First-principles data

When Cu4 Si1 Sr1 (space group #65) is calculated with r2SCAN, the modulus of rigidity (G) is 44 GPa and the elastic modulus is 116 GPa.
When Ta2Ni3Ru3 (space group Pmmm) is calculated with r2SCAN, the modulus of rigidity (G) is 129 GPa and the elastic modulus is 332 GPa.